DFT results

NaRa2O6Br (space group Fm-3m)
functional: PET-MAD-S 1.6 (machine-learned potential)
average volume per atom: 14.2 Å³/atom

Zr6Ta3Ir2Rh (space group Cmmm), +2.25% biaxial strain in the (100) plane
functional: PBEsol
average volume per atom: 18.8 Å³/atom

monoclinic Si₂GeO₆ (space group Cc)
functional: PBEsol
average volume per atom: 13.2 Å³/atom

hexagonal LaIrGe (space group P6₃/mmc)
functional: MACE-MPA-0 (machine-learned potential)
average volume per atom: 22.9 Å³/atom